[Ni(C2H2N3)(H2O)5]⁺ in aqueous solution, octahedral, triplet, ligand bound by 1 ring N; ligand, in any protonation state: 1,2,4-triazole
functional: ωB97M-V/SMD//B3LYP-D4 with no outer waters
Ni IAO atomic charge: 1.38 e
intrinsic atomic orbital charge on the 1,2,4-triazole ligand: -0.75 e
average net charge per water ligand from IAO population analysis: 0.07 e
net atomic charge of the most positive H from IAO population analysis: 0.434 e
Ni spin population: 1.76

a Se vacancy with added 2 H near the interface of amorphous HfO2 on monolayer WSe2, 1.6 Å into the monolayer WSe2 from interface 1
functional: r2SCAN+rVV10
remark: one site in one model; not checked against measurements
binding energy of 2 H relative to free atoms (positive = bound), in charge state 0 before and after: 5.23 eV
binding energy of 2 H relative to free atoms (positive = bound), in charge state -1 before and after: 5.23 eV
binding energy of 2 H relative to free atoms (positive = bound), in charge state -2 before and after: 5.38 eV
binding energy (positive if bound) relative to 2 free H atoms (Fermi level at the VBM of monolayer WSe2): 5.84 eV
binding energy (positive if bound) relative to 2 free H atoms (Fermi level at mid-gap of monolayer WSe2): 5.23 eV
binding energy (positive if bound) relative to 2 free H atoms (Fermi level at the CBM of monolayer WSe2): 5.33 eV

gas-phase dissociative ionization e⁻ + HfCl2(OiPr) → HfCl(OiPr)⁺ + Cl + 2 e⁻
functional: PBE0-D3(BJ)//ωB97X-D3(BJ)
remark: not checked against measurements
E_th (thermochemical, 0 K): 11.75 eV

interstitial hydrogen in amorphous indium tin zinc oxide (In:Sn:Zn = 3:1:2), simulation cell of 145 atoms, sample ID 4, Fermi level at the conduction band bottom, energies vs. ½H2
functional: r2SCAN meta-GGA
remark: a learned potential made the glass; not checked against measurements; the trap may ionise in a larger cell
formation energy at the energetically preferred site for a hydroxyl beside a pair of trapped electrons, net charge -1: 0.16 eV

In-doped tetragonal (P42/nmc) ZrO2 with In on 12.5% of cation sites and compensating vacancies on 3.12% of O sites, no applied stress, one SQS realization with cell contents Zr28In4O62
functional: DFT-LDA
remark: not checked against measurements
calculated band gap (counting any defect levels): 3.30 eV

gas-phase reaction Al(EtCp) → AlH + cyclo[C(CHCH3)CHCHCHCH]
functional: PBE0-D3(BJ)
remark: the same calculation in ωB97M-V missed its lab check on main-group barriers; the saddle lies below the separated products
enthalpy barrier at 298 K for one step: 208.9 kJ mol⁻¹
ΔS‡(298 K, 1 bar), single step: 2 J/(mol K)

InGaZnO4 (amorphous), O atom (bonded to 2 In and 1 Ga; 2.82 Å from the defect) at an O vacancy holding one H (charge +1; as H on metal; the missing O was bonded to 1 In, 1 Ga and 1 Zn; nearest metals Ga at 1.8 Å, Zn at 2.1 Å, In at 2.4 Å, Zn at 3.0 Å and Ga at 3.5 Å)
functional: r2SCAN meta-GGA
remark: such values missed their lab check; a learned potential made the glass; includes a lasting rearrangement of the glass
¹⁷O C_Q: 4.69 MHz
electric-field-gradient (EFG) asymmetry η: 0.39

monoclinic P21/c HfO2 with 12.5% cation-site Pr doping and 3.12% of O sites vacant for charge compensation, no applied stress, one SQS realization with cell contents Hf28Pr4O62
functional: r2SCAN+rVV10
mean static dielectric constant at fixed strain: 17.9
smallest principal value of ε_r^S (static): 15.4
intermediate principal static dielectric constant at constant strain: 18.5
greatest principal value of the static relative permittivity tensor at zero strain change: 19.9

individual tungsten atom adsorbed on TiN(111) with a full fluorine adlayer continuing the nitrogen sublattice, unreacted with the surface
functional: DFT (PBEsol)
remark: the same calculation in r2SCAN+rVV10 missed its lab check; rests on an intact structure that is metastable against reacting with the surface; an idealized termination
adsorption energy relative to the isolated gas-phase atom (positive = exothermic): 0.08 eV

Cu2O(100) with 5.6×10¹⁴ cm⁻² bridging OH (copper native oxide model), reaction O-H* + Si(nPr)(OMe)3 → O-Si(nPr)(OMe)2* + MeOH (Si(nPr)(OMe)3 = trimethoxy(propyl)silane), lateral cell area 1.43 nm², under 10 Pa of gas
functional: transition-state theory on HSE06-D3(BJ)//r2SCAN+rVV10
remark: not checked against measurements
E_A (Arrhenius) for volatile product desorption at 250 °C: 0.43 eV
log10 k_des (k_des in s⁻¹) for the gaseous product at 250 °C: 12.3

nickel silicide NiSi (Pnma, orthorhombic), one N atom captured by the Si monovacancy
functional: r2SCAN+rVV10 on rescaled r2SCAN geometries
remark: not checked against measurements
log₁₀(N_vac/N_host) for a trapped N fraction of 0.5 at T = 100 °C: -10.4
log₁₀(N_vac/N_host) for a trapped N fraction of 0.5 at T = 400 °C: -6.0
log₁₀(N_vac/N_host) for a trapped N fraction of 0.5 at T = 800 °C: -4.0

B4-type GaN with 50% of its cation sites occupied by Sc, columnar dopant ordering along the c axis, stress-free Ga24Sc24N48 supercell, coherent polarization reversal via the layered hexagonal structure
functional: HSE06 on r2SCAN+rVV10 geometries
calculated band gap (at the transition state): 2.54 eV

TiF4 adsorption complex on clean Cu(111), intact molecule, surface coverage 1.14 nm^-2
functional: r2SCAN+rVV10
surface distortion energy: 0.00 eV
deformation energy of the adsorbate: 0.04 eV
interaction term of the adsorption energy, with adsorbate and surface in their deformed geometries: -0.43 eV
nonlocal dispersion contribution to the adsorption energy: -0.25 eV
change in zero-point energy upon adsorption: 0.00 eV
maximum adsorbate vibrational wavenumber (harmonic approximation): 784 1/cm

dissociation of rearranged GeHI3⁺ into GeHI2 and I⁺ in the gas phase
functional: ωB97M-V//ωB97X-D3(BJ)
remark: not checked against measurements
dissociation energy at 0 K: 3.57 eV

gas-phase dissociation Ta(iPr)Cl4 → TaCl4 + iPr
functional: PBE0-D3(BJ)//ωB97X-D3(BJ)
remark: not checked against measurements
bond dissociation energy at 0 K: 2.02 eV

gaseous NiF(dmamp)⁻, doublet, anion of: (1-dimethylamino-2-methyl-2-propoxo)fluoronickel
functional: ωB97X-D3(BJ)
stockholder (Hirshfeld) charge on Ni: -0.02 e
stockholder (Hirshfeld) charge on F: -0.48 e
Hirshfeld charge on the 1-dimethylamino-2-methyl-2-propoxo ligand: -0.50 e
Ni Hirshfeld spin population: 0.95
F Hirshfeld spin population: 0.01
Hirshfeld spin population on the 1-dimethylamino-2-methyl-2-propoxo ligand: 0.04